Within r2SCAN shifted to the HSE06 gap, Th<sub>2</sub>PON (space group P3m1) is found to have a calculated absorption onset energy minus bandgap of 0.42 eV, a direct absorption onset at α = 10 μm⁻¹ of 2.69 eV, an optical absorption coefficient for vertical transitions at a wavelength of 589 nm of 0.00 per μm and a theoretical maximum power conversion efficiency of a 0.5 μm thick solar cell from direct absorption of 12.4 %. Li<sub>3</sub>NiCo<sub>2</sub>O<sub>6</sub> (space group C2/m) was studied in r2SCAN+U, where its abs(C<sub>Q</sub>) for Co equals 19.9 MHz and its max. NQR freq. (Co) equals 4.24 MHz.